Crystal  System  Method  Remark  Result
the reaction N2O* → NO* + N* on Mo(110) precovered with 1.7 PhEt per nm²  1.75 nm² cell, PhEt: ethylbenzene  harmonic transition-state theory on r²SCAN+rVV10//rev-vdW-DF2  the same calculation in rev-vdW-DF2 missed its lab check on clean surfaces' barriers; it may split as it lands; the search may have missed a lower arrangement of the layer  log10 of the forward rate constant in s⁻¹ (200 °C) 7.2; log10 of the forward rate constant in s⁻¹ (300 °C) 8.2; log10 of the forward rate constant in s⁻¹ (400 °C) 9.0
the reaction Ir(MeCp)(chd)* → Ir(cyclo[CH2CHCHCHCHCH])(MeCp)* + H* on Ir(211) precovered with 1.6 (MeCp) per nm²  1.82 nm² cell, chd: 1,3-cyclohexadiene  harmonic transition-state theory on r²SCAN+rVV10//rev-vdW-DF2  the same calculation in rev-vdW-DF2 missed its lab check on clean surfaces' barriers; an adsorbate's ring lies on the surface, and has nearly left its metal; may be too fast, as any rise to the separated fragments isn't counted  log10 of the forward rate constant in s⁻¹ (200 °C) 5.1; log10 of the forward rate constant in s⁻¹ (300 °C) 6.5; log10 of the forward rate constant in s⁻¹ (400 °C) 7.4
NiCl* + * → Ni* + Cl* on Al-terminated NiAl(100), with * a surface site  -  harmonic transition-state theory on RPBE//rev-vdW-DF2  -  log10 of the forward rate constant in s⁻¹ (200 °C) 9.0; log10 of the forward rate constant in s⁻¹ (300 °C) 9.6; log10 of the forward rate constant in s⁻¹ (400 °C) 10.1; log10 of the backward rate constant in s⁻¹ (300 °C, per site at unit coverages) 9.2
reaction Ru(cymene)(tmm)* → Ru(cyclo[C(CH(CH3)2)CHCHC(CH2)CHCH])(tmm)* + H* on Ru(0001) precovered with 7.5 CO per nm²  1.59 nm² cell, cymene: p-cymene, tmm: trimethylenemethane  harmonic transition-state theory on RPBE//rev-vdW-DF2  may be too fast, as any rise to the separated fragments isn't counted; the reactant is unbound in this method, so this means little  log10 of the forward rate constant in s⁻¹ (200 °C) -9.8; log10 of the forward rate constant in s⁻¹ (300 °C) -6.1; log10 of the forward rate constant in s⁻¹ (400 °C) -3.4
SiH$_3$Cl(ads) → SiH$_3$(ads) + Cl(ads) over Cp-precovered (1.9 per nm²) Ni/Si-terminated NiSi(111)  supercell area of 1.54 nm²  harmonic transition-state theory on rev-vdW-DF2  this method missed its lab check on clean surfaces' barriers; an adsorbed state may be short-lived  log10 of the forward rate constant in s⁻¹ (200 °C) 10.4; log10 of the forward rate constant in s⁻¹ (300 °C) 10.7; log10 of the forward rate constant in s⁻¹ (400 °C) 10.9
reaction Rh(hfac)(CO)2* + O* → Rh(CO)2* + CF3C(O)2CHC(CF3)O* on Rh(211) precovered with 5.6 O per nm²  1.78 nm² cell, hfac: hexafluoroacetylacetonate  harmonic transition-state theory on r²SCAN+rVV10//rev-vdW-DF2  the same calculation in rev-vdW-DF2 missed its lab check on clean surfaces' barriers; the layer rearranges into a higher form than its reference, and a lower one may exist; the barrier may be too low, as DFT didn't follow the whole path; DFT didn't follow the whole path; the slab's lower magnetic state isn't used; may be too fast, as any rise to the separated fragments isn't counted  log10 of the forward rate constant in s⁻¹ (200 °C, per site at unit coverages) 0.7; log10 of the forward rate constant in s⁻¹ (300 °C, per site at unit coverages) 2.7; log10 of the forward rate constant in s⁻¹ (400 °C, per site at unit coverages) 4.1